DFT results

| crystal | space group | system | functional | remark | result |
|---|---|---|---|---|---|
| bare W(110) slab | - | C atom (in C10H9ClHf; bonded to 2 C and Hf, and to 2 W of the surface) of reacted HfCp2Cl2 (split into C10H9ClHf (on W), H (on W) and Cl (on W)), coverage 0.88 × 10¹⁴ cm⁻² | PBEsol ΔSCF on r2SCAN+rVV10 geometries | not checked against measurements; other products may be lower | core-level C 1s binding-energy shift (relative to C bonded to H, 2 C and Hf in gaseous HfCp2Cl2, after adding the adsorbate-free surface's work function) -1.12 eV |
| monoclinic As2Se3 | P21/c | Hf on As's site, on the 4e site with 3 Se neighbours at a mean 2.42 Å | HSE | - | nearest-neighbour Hf–Se distance, charge state -2 2.51 Å; off-center distance of the Hf dopant, charge state -2 0.85 Å; nearest-neighbour Hf–Se distance, charge state -3 2.49 Å; off-center distance of the Hf dopant, charge state -3 0.84 Å |
| InGaZnO4 with an amorphous structure | - | O atom (bonded to 1 In, 1 Ga and 1 Zn; 3.52 Å from the defect) at interstitial H (charge -1; as a hydroxyl; nearest metals Zn at 2.6 Å, Zn at 2.7 Å, In at 2.7 Å, In at 2.9 Å and Zn at 3.4 Å) | LAK on r2SCAN geometries | such values missed their lab check; a learned potential made the glass; it may ionize in a larger cell; metals trap two of the electrons, and in HSE06 such forms are almost never as stable as charge +1 | oxygen-17 quadrupolar coupling C_Q 4.37 MHz |
| alpha-quartz silicon dioxide | - | C_O center, charge +1, spin 1/2, about C1 symmetry, nucleus: Si with 3 O at 1.58 to 1.86 Å and 1 C at 1.84 Å, part of the defect, 1.84 Å from the atom with the most spin | HSE | this charge is never the stable one; the isotropic part lacks core polarization | isotropic HFCC of ²⁹Si 56.7 MHz; ²⁹Si dipolar hyperfine coupling T (A∥ = a_iso + 2T) -3.01 MHz |
| N2 adsorbed on the clean Ir(111) surface | - | adsorbed without dissociation, 0.98/nm² | rev-vdW-DF2 | - | minimum N-Ir distance between adsorbate N and surface Ir 1.93 Å |
| the gas-phase dissociation SiBr(NMe2)3⁻ → Si(NMe2)3 + Br⁻ | - | - | ωB97M-V//ωB97X-D3(BJ) | not checked against measurements; the ion is at best metastable; a dipole-bound anion wouldn't show in this basis | dissociation energy (T = 0 K) 0.47 eV |
| a 4-atom Cu cluster on monolayer WSe2 | - | lowest flat-lying form | r2SCAN+rVV10 | - | minimum Cu–Cu distance within the cluster 2.26 Å; closest contact with a surface Se atom 2.36 Å; Bader net charge on the supported cluster (positive = electron-deficient) 0.31 e; net Hirshfeld spin moment of the cluster 0.0 Bohr magnetons; energy to detach the cluster from the support with its shape held frozen (positive if bound) 2.17 eV |
| bare Mo(110) | - | Mo(C6H6)2 adsorbed on a full inhibitor layer of acetic acid (bound by AcOH → C2H3O* + O* + ½ H2; 3.9 per nm²), less one molecule per cell,, 1.54 nm² cell, gas at 10 Pa | transition-state theory on rev-vdW-DF2//r2SCAN+rVV10 | not checked against measurements; a structure isn't fully relaxed; with estimated vibrations | base-10 logarithm of the equilibrium fractional coverage of the intact adsorbate at 250 °C, without reactions -3.8 |